{"compound": "uncovered (110) face of molybdenum", "system": "Cl atom (in Cl3Ta; bonded to Ta, and to Mo of the surface) of reacted TaCl5 (split into Cl3Ta (on Mo) and 2 × Cl (on Mo)), coverage 0.89 per nm²", "method": "PBEsol ΔSCF on r²SCAN+rVV10 geometries", "remark": "not checked against measurements; other products may be lower", "ΔE_B(Cl 2p3/2) + Φ(adsorbate-free surface), relative to the average over 5 Cl bonded to Ta in gaseous TaCl5 [eV]": -1.85}
{"compound": "Si(100)-(2×1), with one OH and one H on each dimer, and every OH on the same side of the row", "system": "band of the O-H stretch of hydrogen-bonded OH bonded to Si (one mode per cell) at the reacting site before the step O-H* + O-MoO2Cl* → (O)2MoO2* + HCl (earlier: MoO2Cl2 binds at O-H and loses Cl as HCl), 1.2 nm² cell", "method": "DFT-PBEsol", "remark": "another conformer than in r2SCAN+rVV10", "average length of the stretching bonds [Å]": 0.995}
{"compound": "beta-Ga2O3", "system": "In incorporated on the Ga sublattice adjacent to a Li interstitial defect, charge +1, on the Ga site with 6 O at 1.94 to 2.07 Å, atom: In with 6 O at 2.07 to 2.21 Å, part of the defect", "method": "r²SCAN ΔSCF", "remark": "such values missed their lab check, which had only other elements", "In 3d BE shift referenced to the indium-on-gallium defect with charge 0 [eV]": 0.43, "initial-state term of ΔE_B(In 3d) (reference: In on the Ga site, defect charge 0) [eV]": 0.42, "final-state relaxation contribution to the In 3d BE shift (reference: In on the Ga sublattice at charge 0) [eV]": 0.01}
{"compound": "bixbyite In2O3", "space_group": "Ia-3, No. 206", "system": "Zn incorporated on the In sublattice, C2-symmetric In site, neutral, 1 unpaired electron", "method": "DFT-PBEsol", "remark": "its small supercell probably lowers the symmetry; sensitive to a small gap between the defect's levels", "stretching force constant between zinc and each of its 2 nearest oxygen atoms [eV/Å²]": 3.0, "spring constant for stretching between zinc and the 3rd closest oxygen atom [eV/Å²]": 0.9, "Zn–O stretching force constant for the 4th nearest O atom [eV/Å²]": 0.7, "radial spring constant between zinc and the 5th to 6th closest oxygen atoms [eV/Å²]": -0.1}
{"compound": "Me-amd adsorbed on Al/Cu-terminated θ-CuAl2(101)", "system": "Me-amd: N,N'-dimethylacetamidinate", "method": "rev-vdW-DF2", "remark": "this method missed its lab check", "formation energy referenced to gas-phase CH4, NH3 and H2 [eV]": 2.85}
{"compound": "BN", "space_group": "F-43m", "system": "C on N's site next to O on N's site, charge +1, spin 1/2, about C1 symmetry, nucleus: N with 4 B at 1.54 to 1.59 Å, 2.6 Å from the atom with the most spin", "method": "r²SCAN on HSE06 geometries", "¹⁴N nuclear quadrupole coupling constant [MHz]": 0.46, "integrated spin magnetization in the atom's Voronoi volume [electrons]": 0.051}
{"compound": "near-interface Si dangling-bond defect (two Ge neighbors, one Si neighbor) in HfO2/SiO2/strained Si0.75Ge0.25(001) (lattice-matched in plane to Si)", "system": "0.6 Å into the Si0.75Ge0.25 from interface 4, the lower (001) face of Si0.75Ge0.25 against SiO2, total charge -1, reaction: Si-H → bare Si + H in a nearby bond", "method": "r²SCAN + transition-state theory with a kT/h prefactor", "remark": "one path at one site in one model; the bonds that change differ from those named; the same calculation in HSE06 missed its lab check", "zero-point-corrected log10 of the reverse reaction rate in s⁻¹ at 125 °C": 8.7, "zero-point-corrected log10 of the reverse reaction rate in s⁻¹ at 400 °C": 10.6}
{"compound": "SiO2(101) (α-cristobalite, 4.9 single silanols/nm²)", "system": "band of the Si-O stretch of O bonded to B and Si (mixed with the bend of OH bonded to Si; motion of the slab's own bonds; one mode per cell) at the reacting site after the step O-H* + BCl3 → O-BCl2* + HCl, 1.6 nm² cell", "method": "rev-vdW-DF2", "remark": "the product may have lower forms", "average length of the stretching bonds [Å]": 1.652}
{"compound": "amorphous In-Zn-O with In:Zn = 2:1", "system": "O atom (bonded to 3 In and 1 Zn; 3.78 Å from the defect) at an O vacancy holding two H (charge +2; as one H on metal and a hydroxyl; the missing O was bonded to 4 In; nearest metals In at 2.1 Å, In at 2.3 Å, In at 2.3 Å, In at 2.7 Å and Zn at 3.7 Å)", "method": "DFT-r2SCAN", "remark": "not checked against measurements; a learned potential made the glass; without the cell's charged background, about 0.2 eV higher per unit of positive charge; with the core hole its sign may differ", "O 1s XPS binding energy shift (initial-state approximation) referenced to the mean of all O sites in the defect-free film [eV]": -0.28, "initial-state O 1s core-level shift (CLS) from the same atom's binding energy in the pristine structure [eV]": -0.02}
{"compound": "interstitial V in amorphous Ta50N32O18", "system": "relaxed from the largest voids, mean over sites", "method": "PBEsol on r²SCAN geometries", "remark": "the same calculation in r2SCAN missed its lab check; a learned potential made the glass; an estimate, as the glass settled further at some sites; other atoms move most in some hops; some hops don't start from their lowest state; single hops understate the barrier to diffusion", "insertion energy at the transition state of the easiest hop, with respect to bulk V [eV]": 0.89}
{"compound": "4H-SiC", "system": "Ca incorporated on the Si sublattice, 4H polytype, charge +1, spin 3/2, on the quasi-cubic site of Si, about Cs symmetry", "method": "DD-PBE0 on HSE06 geometries", "remark": "a state with opposed spins is lower; the ground state is unsure", "total spin population on the C atoms [electrons]": 2.67, "total spin population on the Ca atoms [electrons]": 0.22, "total spin population on the Si atoms [electrons]": 0.11}
{"compound": "OH adsorbed on Ir(100)", "system": "1.19 nm² cell", "method": "r²SCAN+rVV10//rev-vdW-DF2", "average formation energy per adsorbate at a coverage of 0.8 nm⁻², relative to gas-phase H2O and H2 [eV]": -0.50, "average formation energy per adsorbate at a coverage of 5.0 nm⁻², relative to gas-phase H2O and H2 [eV]": -0.68, "average formation energy per adsorbate at a coverage of 6.7 nm⁻², relative to gas-phase H2O and H2 [eV]": -0.69, "average formation energy per adsorbate at a coverage of 11.8 nm⁻², relative to gas-phase H2O and H2 [eV]": -0.37, "average formation energy per adsorbate at a coverage of 13.4 nm⁻², relative to gas-phase H2O and H2 [eV]": -0.30, "average formation energy per adsorbate at a coverage of 14.3 nm⁻², relative to gas-phase H2O and H2 [eV]": -0.18}
{"compound": "bilayer of GaSe-type Ga2SSe (Se-Ga-Ga-S from the bottom) on SnS2 sliding from AbC AbbA to AbC BccB stacking", "system": "sites lettered from the bottom, anions in capitals, strained to a common lattice", "method": "DFT (LDA)", "remark": "not checked against measurements", "peak interlayer shear stress (out of AbC AbbA stacking) [MPa]": 376}
{"compound": "gaseous Si(NH2)", "system": "name: amidosilicon", "method": "binary-encounter-Bethe (BEB) theory on Hartree-Fock orbitals with an ωB97M-V threshold", "remark": "this method missed its lab check", "maximum total electron-impact ionization cross section [Å²]": 6.74}
{"compound": "clean c-TaN(100) with a distorted structure", "system": "surface Ta atom (bonded to 5 N, and to C of the adsorbate; 0.6 Å below the adsorbate-free surface's top heavy atom; one of 2 alike) beside intact adsorbed CoCp2, coverage 0.65 per nm²", "method": "r²SCAN ΔSCF on r²SCAN+rVV10 geometries", "remark": "its lab check passed, but had no case like this; the thin slab distorts; the surface is metastable, as it has a lower form; partly dissociated, with a bond stretched by over 18%; the slab is probably too thin, so it may be 0.4 eV off", "ΔBE(Ta 4f7/2) vs. the substrate peak [eV]": -0.20, "initial-state contribution to the Ta 4f7/2 core-level shift relative to the substrate peak [eV]": -0.28, "final-state (screening) contribution to the Ta 4f7/2 binding energy shift from the substrate line [eV]": 0.08}
{"compound": "the gas-phase oxidative addition Rh(EtCp) + SiH2Cl2 → RhH(SiHCl2)(EtCp)", "method": "ωB97X-D3(BJ)", "remark": "a species has a lower, rearranged form; an atom bridges the metal and another atom in the product", "Hirshfeld partial charge on Rh in the reaction product [e]": 0.18}
{"compound": "amorphous AlF3", "system": "ligand transfer F* + Sn(acac)2 → acac* + SnF(acac), which hands acac to a top Al atom (originally bonded to 5 F), 1.39 nm² cell", "method": "r²SCAN+rVV10", "remark": "one site of one small amorphous model", "r(O–Al) for the newly formed bond, product [Å]": 1.77}
{"compound": "single Ag atom adsorbed at the B step edge (triangular microfacet) of Pd(111)", "method": "DFT-PBEsol", "remark": "the program warned about an electronic state", "relative energy of the lower-edge step site (terrace = 0) [eV]": -0.602}
{"compound": "interstitial hydrogen in amorphous indium hafnium oxide (In:Hf = 5:1)", "system": "charge -1, as a hydroxyl whose O is bonded to Hf at 2.25 Å, In at 2.37 Å, Hf at 2.51 Å, with the next O 1.91 Å from H", "method": "DFT-r2SCAN", "remark": "a learned potential made the glass; this method's wavenumbers just missed their lab check", "O-H stretching mode frequency (harmonic) [cm^-1]": 3446, "bond length d(O-H) [Å]": 0.979, "Bader atomic charge of H [e]": 0.60}
{"compound": "(0001)-oriented beta-Si3N4 with surface concentrations of 6.0 NH2/nm2 and 6.0 NH/nm2", "system": "reaction Ta-N-H* + Si2Cl6 → Ta-N-Si(SiCl3)Cl2* + HCl (next cycle's ligand exchange; following N-H* + TaCl5 → N-TaCl4* + HCl and then N-TaCl4* + NH3 → N-TaCl3(NH2)* + HCl and then N-TaCl3(NH2)* + NH3 → N-TaCl2(NH2)2* + HCl and then N-TaCl2(NH2)2* + NH3 → N-TaCl(NH2)3* + HCl and then N-TaCl(NH2)3* + NH3 → N-Ta(NH2)4* + HCl; the grafted Ta is bonded to one NH of the surface; SiCl3 = trichlorosilyl), 1.50 nm² cell", "method": "r²SCAN+rVV10", "vacuum-referenced highest occupied level of the unreacted slab [eV]": -4.36, "E_LUMO − E_vac of the slab before reaction [eV]": -0.98}
{"compound": "uncovered (0001) face of ruthenium", "system": "Cl atom (bonded to P, and to Ru of the surface; one of 2 alike) of intact adsorbed PCl3, coverage 0.99 per nm²", "method": "r²SCAN ΔSCF on r²SCAN+rVV10 geometries", "remark": "its lab check passed, but had no case like this; at best metastable, as a reacted form is lower", "Cl 2p3/2 binding energy (referenced to the Fermi level, calibrated to one measured line) [eV]": 198.99}
{"compound": "diamond-cubic Ge", "system": "substitutional C adjacent to a H interstitial defect, at the measured lattice, charge 0, spin 1/2, about C3v symmetry, nucleus: Ge with 4 Ge at 2.44 to 2.45 Å, 7.74 Å from the atom with the most spin, mean of 3 alike", "method": "DD-PBE0 on HSE06 geometries", "remark": "the isotropic part lacks core polarization", "isotropic ⁷³Ge hyperfine constant [MHz]": -4.45, "⁷³Ge anisotropic hf coupling A_aniso (A∥ = A_iso + 2A_aniso) [MHz]": -0.44}
{"compound": "clean m-HfO2(001)", "system": "surface Hf atom (bonded to 4 O, and to C of the adsorbate; 0.9 Å below the adsorbate-free surface's top heavy atom) beside intact adsorbed SiMe3(NHSiMe3), coverage 0.95 per nm²", "method": "r²SCAN ΔSCF on r²SCAN+rVV10 geometries", "remark": "its lab check passed, but had no case like this; the surface is metastable, as it has a lower form; its calibration, in a metal, may not carry over; at best metastable, as a reacted form is lower; a bond of the surface opens; less sure for a transition metal in a compound", "BE(Hf 4f7/2) relative to E_vac of the surface prior to adsorption (single-line experimental calibration) [eV]": 22.36}
{"compound": "amorphous Ga-Zn-O with Ga:Zn = 2:1", "system": "Ga atom (with a share of the trapped electrons; neighbours O at 1.85 and 1.95 Å; nearest metal Zn at 2.43 Å; 3.57 Å from the defect) at interstitial H (charge -1; as a hydroxyl; nearest metals Ga at 2.4 Å, Zn at 2.4 Å, Zn at 2.5 Å, Ga at 3.0 Å and Ga at 3.4 Å)", "method": "DFT-r2SCAN", "remark": "a learned potential made the glass; metals trap two of the electrons; includes a lasting rearrangement of the glass", "sphere-projected s population difference for the same atom (defective minus defect-free)": 0.25}